rev-vdW-DF2 run on reaction Co(iPr-amd)2* → Co(iPr-amd)* + iPr-amd* on Co/Si-terminated CoSi(100) precovered with 5.1 Cl per nm², 1.56 nm² cell, iPr-amd: N,N'-diisopropylacetamidinate (remark: this method missed its lab check on clean surfaces' barriers; includes a transfer of charge that depends on the cell, and is probably overstated; the surface itself rearranges; the layer rearranges into a higher form than its reference, and a lower one may exist; a lower path may have been missed; no saddle was found on the path) finished: forward barrier on the proposed reaction coordinate, measured from the adsorbed reactant = 1.39 eV
RPBE//rev-vdW-DF2 run on dissociation of adsorbed Ni(CH2CHCH2)2 into adsorbed Ni(CH2CHCH2) and CH2CHCH2 on the Ni/Si-terminated NiSi(111) surface bearing 2.6 N(CH3)2 per nm², simulation cell of 1.16 nm² in the surface plane (remark: the layer rearranges into a higher form than its reference, and a lower one may exist; no saddle was found on the path; the reactant is unbound in this method, so this means little) finished: forward barrier on the proposed reaction coordinate, measured from the adsorbed reactant = 0.41 eV
rev-vdW-DF2 run on reaction Ru(Me-amd)2(CO)2* → Ru(Me-amd)2(CO)* + CO* on Ru(0001) precovered with 1.9 Me-amd per nm², 1.59 nm² cell, Me-amd: N,N'-dimethylacetamidinate (remark: this method missed its lab check on clean surfaces' barriers; no saddle, as the path falls straight to the products) finished: forward barrier on the proposed reaction coordinate, measured from the adsorbed reactant = 0.09 eV, top of the proposed energy profile, with the gas-phase reactant as the zero of energy = -3.34 eV
rev-vdW-DF2 run on surface reaction AlH(ads) → Al(ads) + H(ads) on Pt(111) (remark: this method missed its lab check; no saddle, as the path falls straight to the products) finished: forward barrier on the proposed reaction coordinate, measured from the adsorbed reactant = 0.21 eV
RPBE//rev-vdW-DF2 run on step RuCl4* → RuCl3* + Cl* on Si-precovered CsCl-type RuSi(110) (Ru/Si termination, 14.4 Si nm⁻²), simulation cell of 0.97 nm² in the surface plane (remark: no saddle was found on the path; further bonds break past the saddle) finished: forward barrier on the proposed reaction coordinate, measured from the adsorbed reactant = 2.65 eV, top of the proposed energy profile, with the gas-phase reactant as the zero of energy = 0.13 eV
r²SCAN+rVV10//rev-vdW-DF2 run on reaction Rh(CH2CHCHCH2)(Cp)* → Rh(CH2CHCHCH2)* + (Cp)* on Rh(111) precovered with 1.9 (Cp) per nm², simulation cell of 1.57 nm² in the surface plane (remark: the same calculation in rev-vdW-DF2 missed its lab check on clean surfaces' barriers; an adsorbate's ring lies on the surface, and has nearly left its metal; an adsorbed state may be short-lived; no saddle, as the path falls straight to the products; the slab's lower magnetic state isn't used; the top lies below the separated reactants or products) finished: forward barrier on the proposed reaction coordinate, measured from the adsorbed reactant = -0.10 eV
rev-vdW-DF2 run on reaction Al(N(CH3)2)(CH3)2* → Al(N(CH3)2)(CH3)* + CH3* on Al-terminated D023-ZrAl3(110) (remark: this method missed its lab check; no saddle, as the path falls straight to the products; the top lies below the separated reactants or products) finished: forward barrier on the proposed reaction coordinate, measured from the adsorbed reactant = -0.05 eV, top of the proposed energy profile, with the gas-phase reactant as the zero of energy = -2.04 eV
r²SCAN+rVV10//rev-vdW-DF2 run on Si3H8* → SiH3SiH2SiH2* + H* on Br-precovered, Si-terminated NbSi2(10-12) (6.5 Br/nm²), simulation cell of 1.53 nm² in the surface plane (remark: the same calculation in rev-vdW-DF2 missed its lab check on clean surfaces' barriers; the surface itself rearranges; an adsorbed state may be short-lived; the layer rearranges into a higher form than its reference, and a lower one may exist; the barrier may be far too high, as the top wasn't joined to the reactant; getting through the layer probably has a higher barrier; no saddle, as the path falls straight to the products) finished: forward barrier on the proposed reaction coordinate, measured from the adsorbed reactant = 0.53 eV, maximum energy along the proposed path relative to the separately adsorbed products = 0.85 eV